Computed values

1. fluorinated monoclinic HfO2(001), with 7.6 bridging F per nm², F atom (bonded to Cl; F-Cl 1.66 Å) of intact adsorbed ClF3, coverage 0.95 per nm²: r²SCAN ΔSCF on r²SCAN+rVV10 geometries (remark: not checked against measurements; one of several forms of this termination; the surface is metastable, as it has a lower form; at best metastable, as a reacted form is lower; less sure, as electrons probably drifted into a level that the hole pulls down) ΔBE(F 1s) vs. F bonded to Cl at 1.71 Å in ClF3(g) 0.45 eV, final-state (screening) part of the F 1s shift (relative to F bonded to Cl in gaseous ClF3, 1.71 Å from its heavy neighbour) -1.50 eV
2. (101) surface of α-cristobalite SiO2 with a single-silanol density of 4.9 nm⁻², F atom (in F4H3N2W; bonded to W) of the adsorbed product of the step O-WF5* + N2H4 → O-WF4(NHNH2)* + HF (earlier: WF6 binds at O-H and loses F as HF), coverage 0.61 per nm²: PBEsol ΔSCF on r²SCAN+rVV10 geometries (remark: not checked against measurements; the product may have lower forms; less sure, as electrons probably drifted into a level that the hole pulls down) F 1s binding energy minus that of F bonded to W in gaseous WF6 -2.20 eV